DFT results

Q: What does DFT (PBEsol) give for Al<sub>3</sub>Co<sub>4</sub>Si (Im-3m, #229)?
A: The ΔH<sub>mix</sub> relative to CoSi (Pm-3m) and CoAl (Pm-3m) is -31.79 meV atom⁻¹, the Poisson's ratio ν<sub>H</sub> in the Hill approximation is 0.293, the aggregate compressional wave velocity V<sub>P</sub> is 7.188 km s⁻¹, the transverse acoustic velocity v<sub>T</sub> in polycrystalline form is 3.887 km s⁻¹ and the Debye temperature (elastic) is 580.9 K.